r²SCAN predicts that an O atom (bonded to 2 In and 1 Zn; 3.22 Å from the defect) at an O vacancy holding one H (charge +1; as H on metal; the missing O was bonded to 2 In, 1 Ga and 1 Zn; nearest metals Ga at 1.7 Å, In at 2.4 Å, Zn at 2.6 Å, In at 2.8 Å and Zn at 3.2 Å) in InGaZnO₄ in the amorphous phase (remark: not checked against measurements; a learned potential made the glass; without the cell's charged background, about 0.2 eV higher per unit of positive charge; with the core hole its sign may differ) has an initial-state contribution to the O 1s binding energy shift from the average over O atoms in the defect-free film of -0.19 eV and a ΔEB(O 1s, initial state) with respect to the same site in the defect-free cell of 0.10 eV.